1. rhombohedral CuLuO2 (space group R-3m): DFT (r2SCAN) D_calc 7.76 g/cm³, energy relative to competing phases 31 meV per atom, cohesive energy per atom 6.05 eV/atom
2. monoclinic MoTa2SeS5 (space group Cm): the Boltzmann equation for a metal (r2SCAN, scaled by Ziman's formula, with PBEsol's spin-orbit correction) Ziman resistivity ρe-ph at T = 77 K (r²SCAN plus SOC correction, if any) 45.47 μΩ-cm
3. orthorhombic germanium monoxide (GeO) (space group P212121): hybrid DFT (HSE06) κ_lat (a axis, 300 K, HSE06 BTE) 2.71 W/m·K, lattice contribution to the thermal conductivity along b at 300 K (Boltzmann transport, HSE06 hybrid functional) 2.66 W/m·K, κL along c at 300 K (HSE06, phonon BTE) 2.85 W/m·K, phonon mean free path at which the normalized cumulative κL reaches 0.5 (BTE with HSE06, T = 300 K) 17.6 nm, average lattice thermal conductivity without isotope scattering at 300 K from the Boltzmann transport equation using HSE06 2.78 W/m·K, relative contribution of four-phonon processes to the scattering of heat-carrying modes at 300 K, from the Boltzmann transport equation with HSE06 5.0 %
4. orthorhombic GaSrP (space group Cmcm), (0 1 0)-oriented surface: DFT (r2SCAN) surface energy per unit area 0.47 J/m^2
5. monoclinic Zr8C3O2 (space group C2/m): DFT (r2SCAN) ρph(300 K) along the best-conducting direction (r2SCAN, SOC-corrected where applicable) 62.90 μΩ-cm
6. Pt2Si (space group I4/mmm): DFT (r2SCAN) width of the photon-energy interval showing hyperbolic behaviour 0.00 eV, CIELAB chroma C*ab 4, lightness index L* 82, a* (redness/greenness) 1, b* 3, minimum plasma energy over polarizations 6.19 eV
7. tetragonal AlNdCaO4 (space group I4mm): DFT (r2SCAN) (remark: 4f moments left out) total magnetic moment per atom 0.00 μB/atom
8. monoclinic HfCuRbSe3 (space group P21/m): DFT (r2SCAN) total magnetic moment per atom 0.00 μB/atom
9. monoclinic YSb3Se6 (space group P21/m): r2SCAN+rVV10 cell volume per atom 28.6 Å³ per atom
10. tetragonal ordered Mg1.5Hg0.5Pt (space group P4/mmm): DFT (r2SCAN) D_calc 10.73 g/cm³, energy relative to competing phases 4 meV per atom, cohesive energy per atom 3.51 eV/atom, density of states at the Fermi level 0.26 per eV per atom
11. trigonal germanium dioxide (GeO2) (space group P-31m): r2SCAN+U r2SCAN+U BTE 4ph share of heat-carrying phonon scattering at T = 300 K 2.0 %
12. rhombohedral CuLaO3: DFT (r2SCAN) ΔHf -2.27 eV/atom
13. trigonal Ba3Se2S (space group P-3m1): r2SCAN+rVV10 cell volume per atom 34.9 Å³ per atom
14. orthorhombic scandium digermanide (ScGe2) (space group Cmcm), (1 3 0)-oriented surface: DFT (LDA) electron work function 4.27 eV
15. O3-type sodium chromite: hybrid DFT (HSE06) computed smallest direct gap 4.89 eV
16. trigonal Ti6AgCs5Se27 (space group P31c): r2SCAN+rVV10 bulk modulus B 21 GPa